First-principles data

1. In₂Ag₂Au₂BiSb (space group #38): HSE06 hybrid DFT theoretical band gap 0.0 eV
2. (100) BaPd₂Sb₂ surface (space group #129), 9.4 Å slab: r2SCAN+SOC theoretical band gap 0.0 eV